1. W (110), bare, reaction [C2H5O]* + Ru(tmm)(CO)3 → [C2H5O]Ru(tmm)(CO)2* + CO (Ru(tmm)(CO)3 = tricarbonyl(trimethylenemethane)ruthenium) at a full inhibitor layer of ethanol (bound by EtOH → C2H5O* + ½ H2; 6.7 per nm²), at a gas pressure of 10 Pa, in a 1.48 nm² simulation cell: transition-state theory on rev-vdW-DF2//r²SCAN+rVV10 (remark: not checked against measurements; from a constrained structure, not a true saddle; with estimated vibrations) log10(k/s⁻¹) from the adsorbed state at 250 °C -40.4